First-principles data

Task: estimate the r²SCAN+U result for TiNbO4 (Cmmm).
Answer: elastic constant C11 531 GPa, elastic constant C12 34.5 GPa, elastic constant C13 148 GPa, elastic constant C22 381 GPa, elastic constant C23 118 GPa and elastic constant C33 353 GPa

Task: estimate the r2SCAN meta-GGA result for HfNiRuZn (Pmmm).
Answer: elastic constant C44 108 GPa, elastic constant C55 110 GPa and elastic constant C66 89.7 GPa

Q: What does r2SCAN meta-GGA give for Cr3Rh7 (C2/m)?
A: The elastic constant C11 is 413 GPa, the elastic constant C12 is 158 GPa, the elastic constant C13 is 94.9 GPa, the elastic constant C22 is 352 GPa, the elastic constant C23 is 160 GPa and the elastic constant C33 is 423 GPa.

Q: What does r2SCAN meta-GGA give for Ca6PN2 (C2/m)?
A: The elastic constant C11 is 85.9 GPa, the elastic constant C12 is 28.6 GPa, the elastic constant C13 is 29.9 GPa, the elastic constant C22 is 95.4 GPa, the elastic constant C23 is 26.1 GPa and the elastic constant C33 is 73.1 GPa.